Simulation summary

crystal, system, method, remark, result
"bare α-quartz SiO2(0001), closed by siloxane bridges", "reaction H2S → SH* + H* (dissociative adsorption), 1.44 nm² cell", HSE06-D3(BJ)//r²SCAN+rVV10 with a CCSD(T) cluster correction, r2SCAN+rVV10 missed its lab check on barriers; may be largely strain; the products lie above the transition state; the saddle covers only part of the step; the saddle may be that of another motion, ΔE‡ relative to the adsorbed reactants 2.45 eV; TS energy relative to isolated reactants 2.24 eV
2×2 adatom structure of clean Si(111), "reaction PH3(g) → PH2* + H* (dissociative adsorption; PH2 goes to the Si rest atom and H to the Si adatom) at an adatom and the nearest rest atom (bare Si and bare Si), 1.54 nm² supercell", HSE06-D3(BJ)//r²SCAN+rVV10, r2SCAN+rVV10 missed its lab check on barriers; the path was followed in a higher electronic state; the surface has already gained unpaired spins, activation energy with respect to the adsorbed reactant 0.26 eV